Computed values

Ba3Zn4Al2 intermetallic (C2/m) | DFT (r2SCAN) | unscreened plasma energy of free electrons: 3.06 eV | least unscreened plasma energy over polarisations: 1.94 eV | lowest plasmon: 9.47 eV | plasmonic quality −ε1/ε2 at 633 nm: 0.41 | sunlight absorbed by an opaque piece: 43 % | daylight through a 10 nm film: 40 %
SrPdPtGa5 intermetallic (Imm2) | DFT (r2SCAN) | unscreened plasma energy of free electrons: 5.04 eV | least unscreened plasma energy over polarisations: 4.33 eV | lowest plasmon: 13.77 eV | plasmonic quality −ε1/ε2 at 633 nm: 0.55 | sunlight absorbed by an opaque piece: 34 % | daylight through a 10 nm film: 22 %
Mg3Ni2In7 intermetallic (Cmmm) | DFT (r2SCAN) | unscreened plasma energy of free electrons: 6.25 eV | least unscreened plasma energy over polarisations: 5.80 eV | lowest plasmon: 11.75 eV | plasmonic quality −ε1/ε2 at 633 nm: 0.79 | sunlight absorbed by an opaque piece: 23 % | daylight through a 10 nm film: 19 %
Sc4GeN3 (P63/mmc) | DFT (r2SCAN) | unscreened plasma energy of free electrons: 3.37 eV | least unscreened plasma energy over polarisations: 1.44 eV | lowest plasmon: 13.61 eV | plasmonic quality −ε1/ε2 at 633 nm: 0.31 | sunlight absorbed by an opaque piece: 51 % | daylight through a 10 nm film: 53 %
MnPd5Sb (manganese palladium antimonide) (P4/mmm) | DFT (r2SCAN) | unscreened plasma energy of free electrons: 4.89 eV | least unscreened plasma energy over polarisations: 4.56 eV | lowest plasmon: 8.93 eV | plasmonic quality −ε1/ε2 at 633 nm: 0.27 | sunlight absorbed by an opaque piece: 39 % | daylight through a 10 nm film: 20 %
La5Al2Sn5 intermetallic (C2/m) | DFT (r2SCAN) | unscreened plasma energy of free electrons: 2.27 eV | least unscreened plasma energy over polarisations: 2.11 eV | lowest plasmon: 12.97 eV | sunlight absorbed by an opaque piece: 47 % | daylight through a 10 nm film: 27 % | width of hyperbolic range: 0.00 eV
ScIrSn intermetallic (P63/mmc) | DFT (r2SCAN) | unscreened plasma energy of free electrons: 5.40 eV | least unscreened plasma energy over polarisations: 4.81 eV | lowest plasmon: 9.77 eV | sunlight absorbed by an opaque piece: 46 % | daylight through a 10 nm film: 26 % | width of hyperbolic range: 0.00 eV
Ca4Mg2Zn3 intermetallic (C2/m) | DFT (r2SCAN) | unscreened plasma energy of free electrons: 4.15 eV | least unscreened plasma energy over polarisations: 3.54 eV | lowest plasmon: 10.40 eV | plasmonic quality −ε1/ε2 at 633 nm: 1.5 | sunlight absorbed by an opaque piece: 26 % | daylight through a 10 nm film: 49 %
Hf6Si2P (P-62m) | DFT (r2SCAN) | unscreened plasma energy of free electrons: 2.56 eV | least unscreened plasma energy over polarisations: 1.71 eV | lowest plasmon: 18.50 eV | sunlight absorbed by an opaque piece: 43 % | daylight through a 10 nm film: 18 % | width of hyperbolic range: 0.00 eV
SrNi3Cu9 intermetallic (C2/m) | DFT (r2SCAN) | unscreened plasma energy of free electrons: 4.20 eV | least unscreened plasma energy over polarisations: 3.96 eV | lowest plasmon: 8.62 eV | plasmonic quality −ε1/ε2 at 633 nm: 0.39 | sunlight absorbed by an opaque piece: 35 % | daylight through a 10 nm film: 27 %
CaAgSn2Se4 (calcium silver tin selenide) (P2/m) | r²SCAN+rVV10 | unscreened plasma energy of free electrons: 2.68 eV | least unscreened plasma energy over polarisations: 2.43 eV | lowest plasmon: 15.30 eV | sunlight absorbed by an opaque piece: 65 % | daylight through a 10 nm film: 46 % | width of hyperbolic range: 0.00 eV
VCoNiZn intermetallic (P4mm) | DFT (r2SCAN) | unscreened plasma energy of free electrons: 3.83 eV | least unscreened plasma energy over polarisations: 3.52 eV | lowest plasmon: 14.81 eV | sunlight absorbed by an opaque piece: 44 % | daylight through a 10 nm film: 18 % | width of hyperbolic range: 0.00 eV
Sc8Te (scandium telluride) (I4/mmm) | DFT (r2SCAN) | unscreened plasma energy of free electrons: 1.75 eV | lowest plasmon: 13.99 eV | plasmonic quality −ε1/ε2 at 633 nm: 0.18 | sunlight absorbed by an opaque piece: 44 % | daylight through a 10 nm film: 33 % | width of hyperbolic range: 0.00 eV
AgMn2Cl6 (silver manganese chloride) (P-31m) | r²SCAN+U | unscreened plasma energy of free electrons: 1.46 eV | least unscreened plasma energy over polarisations: 1.38 eV | lowest plasmon: 1.24 eV | width of clear window above plasmon: 0.00 eV | sunlight absorbed by an opaque piece: 82 % | daylight through a 10 nm film: 91 %
Y3Cu4Zn2 intermetallic (C2/m) | DFT (r2SCAN) | unscreened plasma energy of free electrons: 4.88 eV | least unscreened plasma energy over polarisations: 4.20 eV | lowest plasmon: 12.74 eV | plasmonic quality −ε1/ε2 at 633 nm: 1.7 | sunlight absorbed by an opaque piece: 27 % | daylight through a 10 nm film: 47 %
CoPtGe2 (cobalt platinum germanide) (Pmc21) | DFT (r2SCAN) | unscreened plasma energy of free electrons: 3.52 eV | least unscreened plasma energy over polarisations: 2.48 eV | lowest plasmon: 19.53 eV | sunlight absorbed by an opaque piece: 49 % | daylight through a 10 nm film: 20 % | width of hyperbolic range: 0.12 eV
Sc4Pd2CuAl intermetallic (R-3m) | DFT (r2SCAN) | unscreened plasma energy of free electrons: 3.86 eV | least unscreened plasma energy over polarisations: 3.70 eV | lowest plasmon: 12.93 eV | plasmonic quality −ε1/ε2 at 633 nm: 0.19 | sunlight absorbed by an opaque piece: 42 % | daylight through a 10 nm film: 46 %
Y3Mg3IrCuAg (P-6) | DFT (r2SCAN) | unscreened plasma energy of free electrons: 3.28 eV | least unscreened plasma energy over polarisations: 2.62 eV | lowest plasmon: 12.19 eV | plasmonic quality −ε1/ε2 at 633 nm: 0.48 | sunlight absorbed by an opaque piece: 36 % | daylight through a 10 nm film: 32 %
LaScNi2Ge2 (lanthanum scandium nickel germanide) (P-3m1) | DFT (r2SCAN) | unscreened plasma energy of free electrons: 3.81 eV | least unscreened plasma energy over polarisations: 3.54 eV | lowest plasmon: 14.68 eV | sunlight absorbed by an opaque piece: 53 % | daylight through a 10 nm film: 33 % | width of hyperbolic range: 0.00 eV
Ba3PtAu intermetallic (C2/m) | DFT (r2SCAN) | unscreened plasma energy of free electrons: 2.70 eV | least unscreened plasma energy over polarisations: 2.59 eV | lowest plasmon: 2.37 eV | width of clear window above plasmon: 0.00 eV | plasmonic quality −ε1/ε2 at 633 nm: 0.29 | sunlight absorbed by an opaque piece: 51 %
ordered Y2Mg0.5Zn0.5Ru (R-3m) | DFT (r2SCAN) | unscreened plasma energy of free electrons: 4.07 eV | least unscreened plasma energy over polarisations: 3.95 eV | lowest plasmon: 12.49 eV | sunlight absorbed by an opaque piece: 46 % | daylight through a 10 nm film: 27 % | width of hyperbolic range: 0.00 eV
PdGaSb (palladium gallium antimonide) (P42/mmc) | DFT (r2SCAN) | unscreened plasma energy of free electrons: 6.08 eV | least unscreened plasma energy over polarisations: 5.47 eV | lowest plasmon: 14.32 eV | plasmonic quality −ε1/ε2 at 633 nm: 0.54 | sunlight absorbed by an opaque piece: 33 % | daylight through a 10 nm film: 23 %
Ba5Au6 (Cmmm) | DFT (r2SCAN) | unscreened plasma energy of free electrons: 3.16 eV | least unscreened plasma energy over polarisations: 2.27 eV | lowest plasmon: 7.06 eV | plasmonic quality −ε1/ε2 at 633 nm: 0.41 | sunlight absorbed by an opaque piece: 50 % | daylight through a 10 nm film: 49 %
NaEuPd4 (F-43m) | DFT (r2SCAN) | unscreened plasma energy of free electrons: 3.21 eV | lowest plasmon: 9.09 eV | plasmonic quality −ε1/ε2 at 633 nm: 0.21 | sunlight absorbed by an opaque piece: 41 % | daylight through a 10 nm film: 27 % | mean interband ε2 from 800 to 2500 nm: 35